Computed values

When Ta3WN4 (P-6m2) is calculated with PET-OMat-S (machine-learned potential), the bulk modulus B0 is 343 GPa.
We ran PBEsol on CuGaSiO4 (Imma) and found that its bulk modulus B0 is 160 GPa.
We ran PBEsol on CSi2 (I-4m2) and found that its bulk modulus B0 is 156 GPa.
When Ti2TaMo3 (P2/m) is calculated with EAM (force field), the bulk modulus B0 is 185 GPa.
We ran PBEsol on Pt4CuAl3 (P4/mmm) and found that its bulk modulus B0 is 206 GPa.
When HgGaCl (P3m1) is calculated with r²SCAN+rVV10, the bulk modulus B0 is 22 GPa.
We ran MACE-MPA-0 (machine-learned potential) on SrPbAlTaO6 (F-43m) and found that its bulk modulus B0 is 163 GPa.
When Cs4Mg2SnSi (Amm2) is calculated with PBEsol, the bulk modulus B0 is 12 GPa.
When Mn3CoB2 (Fmm2) is calculated with SevenNet-0 (machine-learned potential), the bulk modulus B0 is 214 GPa.
We ran PBEsol on ScAlB4 (Pmmm) and found that its bulk modulus B0 is 202 GPa.
We ran r²SCAN on MgZn3CdTe5 (P1) and found that its bulk modulus B0 is 45 GPa.
When InGa5P3Bi3 (P3m1) is calculated with PBEsol, the bulk modulus B0 is 52 GPa.
When WVS2Se2 (P3m1) is calculated with rVV10, the bulk modulus B0 is 52 GPa.
When In2GaAl2P5 (I-4m2) is calculated with PBEsol, the bulk modulus B0 is 78 GPa.
We ran PET-OMAD-S (machine-learned potential) on TiMo2 (Cmcm) and found that its bulk modulus B0 is 190 GPa.
When Cd6STe5 (C222) is calculated with Stillinger-Weber (force field), the bulk modulus B0 is 45 GPa.
When RbTlIn2Cl4 (P2/m) is calculated with PET-OMAD-S (machine-learned potential), the bulk modulus B0 is 22 GPa.
When MgZnCdSe3 (P1) is calculated with MACE-MPA-0 (machine-learned potential), the bulk modulus B0 is 46 GPa.
When Pd2Si (palladium silicide) (I4/mmm) is calculated with PET-OMAD-S (machine-learned potential), the bulk modulus B0 is 174 GPa.
When TaPt (Pmma) is calculated with PBEsol, the bulk modulus B0 is 270 GPa.
When Co2WAl (P4/mmm) is calculated with PET-OMAD-S (machine-learned potential), the bulk modulus B0 is 226 GPa.
We ran PET-OMat-S (machine-learned potential) on SrGaAlTe4 (P4/nbm) and found that its bulk modulus B0 is 22 GPa.
We ran PBEsol on Zr2TiMo3N6 (P312) and found that its bulk modulus B0 is 314 GPa.
When SrPt2GaAl (I-4m2) is calculated with HSE03, the bulk modulus B0 is 94 GPa.